DFT results

RuO(MeCp) adsorbed on Ru(0001) | rev-vdW-DF2 | minimum Ru(ads)-Ru(surf) bond distance: 2.54 Å | closest O(ads)–Ru(surf) contact: 2.04 Å | r$_{max}$(Ru–C), adsorbate-internal bonds: 2.24 Å | longest carbon-carbon bond length in the adsorbate: 1.49 Å | Ru–O bond length in the adsorbate: 2.08 Å